Simulation summary

- dissociation of adsorbed Ti(NH)Cl₃ into adsorbed TiNCl₃ and H on the N/Ti-terminated TiN(100) surface: harmonic transition-state theory on r2SCAN+rVV10//rev-vdW-DF2 (remark: the same calculation in rev-vdW-DF2 missed its lab check on barriers) log10(kf/s⁻¹) at 200 °C -3.1, log10(kf/s⁻¹) at 300 °C -0.4, log10(kf/s⁻¹) at 400 °C 1.5, log10 kb (s⁻¹ per site, unit coverages) at 300 °C 6.5